Calculated properties

Task: estimate the PBEsol result for neutral H at an interstitial site in AlPd2Y2 in P4/mbm (30-atom host supercell).
Answer: density of electronic states g(E) within roughly 0.4 eV on either side of the Fermi level 0.620 states/eV per atom

Task: estimate the r2SCAN result for the (10-10) surface of Ni3Au2CuSn6 in P-31m (12.2 Å film).
Answer: density of electronic states g(E) within roughly 0.2 eV on either side of the Fermi level 0.530 states/eV per atom

Task: estimate the r2SCAN result for neutral antisite Co on the Sn sublattice (next to 2 Ag, 1 Au, 3 Co and 3 Sn) in Sn4AgAuCo2 in P2/m (32-atom cell, μi = μi(pure element)) (remark: doubtful: the cells may be in different spin or electronic states, so their differences needn't come from the stated change).
Answer: defect formation enthalpy ΔHf 1.34 eV

Q: What does PBEsol give for a (100)-oriented surface of CoCuCsS2 in I-4m2 (7.7 Å slab)?
A: The work function is 3.70 eV.

Task: estimate the sX-LDA result for a (110)-oriented surface of SnZnCa in F-43m (11.7 Å slab).
Answer: calculated energy gap 0.00 eV

Q: What does rev-vdW-DF2 give for a neutral Ga vacancy (next to 6 Cu) in Hf2NiCu3Ga2 in P3m1 (32-atom cell)?
A: The density of electronic states g(E) within roughly 0.4 eV on either side of the Fermi level is 0.495 states/eV per atom.

Task: estimate the SOGGA result for an As atom occupying a Se lattice site (next to 3 Cu and 1 Si) in Cu2SiSe3 in Imm2 (substituted fraction x = 1/15).
Answer: density of electronic states g(E) within roughly 0.4 eV on either side of the Fermi level 0.206 states/eV per atom

Q: What does SOGGA give for a (10-10)-oriented surface of BiSnCu2 in P-3m1 (3.7 Å slab)?
A: The density of electronic states g(E) within roughly 0.2 eV on either side of the Fermi level is 0.483 states/eV per atom.

Q: What does r2SCAN give for a Re atom occupying a Ru lattice site in K2NiF4-type RuSr2O4 (substituted fraction x = 1/5) (remark: doubtful)?
A: The max. atomic spin moment ms is 0.983 Bohr magnetons.

Q: What does rev-vdW-DF2 give for Ti2Zr2TeSe4S3 in Pm?
A: The enthalpy of formation is -1.31 eV per atom.

Q: What does r²SCAN+rVV10 give for V3Sc2O8 in C2/m?
A: The net magnetization is 0.38 Bohr magnetons per atom.

Q: What does HSE06 give for Mg2Ge2PSb2As in C2?
A: The Debye temperature derived from elastic moduli is 277.2 K.

Task: estimate the r2SCAN result for AgCu2Au9 in Cmmm.
Answer: compression modulus 148 GPa

Task: estimate the PBEsol+DMFT result for a Co atom occupying a Mn lattice site in MnInCu2Se4 in I-42m (substituted fraction x = 1/4).
Answer: largest local d moment surviving at long times in the paramagnet 4.382 Bohr magnetons and largest unscreened (instantaneous) d-shell local moment 4.442 Bohr magnetons

Task: estimate the HSE06 result for a slab cut parallel to the (110) plane of AlAuTa2 (~8 Å thick, outermost Al replaced by Sn).
Answer: calculated energy gap 0.00 eV

Q: What does PBEsol give for a Pd atom occupying a Co lattice site in CoMn2B2 in Cmmm (substituted fraction x = 1/6)?
A: The density of electronic states g(E) within roughly 0.4 eV on either side of the Fermi level is 0.772 states/eV per atom, the spin polarization near the Fermi level is -1.25 %, the total magnetization of the cell is 28.32 Bohr magnetons and the max. atomic spin moment ms is 1.836 Bohr magnetons.

Q: What does HSE06 give for neutral antisite Mg on the Co sublattice in Al3CoMg2 in P63/mmc (36-atom host supercell)?
A: The density of electronic states g(E) within roughly 0.4 eV on either side of the Fermi level is 0.313 states/eV per atom.

Q: What does HSE06 give for a (101)-oriented surface of PtTe in P42/mmc (10.2 Å slab)?
A: The electron affinity χ is 4.83 eV.

Q: What does HSEsol give for a neutral Sb-on-Ge antisite in Sr5Ge2Sb in Fmmm (32-atom cell)?
A: The density of electronic states g(E) within roughly 0.4 eV on either side of the Fermi level is 0.281 states/eV per atom.

Task: estimate the r2SCAN result for Sc5SbTe4 in I4/m.
Answer: density of electronic states g(E) within roughly 0.2 eV on either side of the Fermi level 0.679 states/eV per atom

Task: estimate the HSE06 result for a neutral S self-interstitial in NiLa2S in Cmcm (32-atom cell, μi = μi(pure element)) (remark: doubtful: it includes the strain energy of another functional's geometry).
Answer: defect formation enthalpy ΔHf -3.05 eV

Task: estimate the MACE-MPA-0 (machine-learned potential) result for AlCuNiZr in P-6m2.
Answer: compression modulus 138 GPa

Task: estimate the PET-OMat-S (machine-learned potential) result for a Si atom occupying a Ge lattice site in FeRuTiGe in F-43m (substituted fraction x = 1/8).
Answer: energy of substitution -0.78 eV

Task: estimate the HSE06 result for a neutral B interstitial in Ru2CuAl3 in P4/nmm (24-atom cell).
Answer: density of electronic states g(E) within roughly 0.4 eV on either side of the Fermi level 0.263 states/eV per atom